r²SCAN predicts that sulfur-site carbon next to molybdenum-site rhenium in 2H-MoS$_{2}$ [P6$_{3}$/mmc] (2H polytype, at the measured lattice, charge +1, atom: Mo with 1 C at 2.01 Å and 5 S at 2.41 to 2.44 Å, 2.0 Å from the defect) has a net Bader charge on Mo in the ground state of 1.34 e and a change in Mo Bader charge relative to the perfect crystal of 0.08 e.